Computed values

4H-SiC (space group P6_3mc, No. 186), fluorine in an interstitial position complexed with a phosphorus-for-silicon substitution, 4H polytype, charge +1, spin 1/2, on the quasi-cubic site of Si, about C1 symmetry, nucleus: Si with 4 C at 1.87 to 1.89 Å, 4.39 Å from the atom with the most spin / r²SCAN on HSE06 geometries (remark: this charge is never the stable one; the isotropic part lacks core polarization) / isotropic hyperfine interaction with the ²⁹Si nucleus -18.0 MHz / A_dip(²⁹Si) (A∥ = A_iso + 2A_dip) -2.91 MHz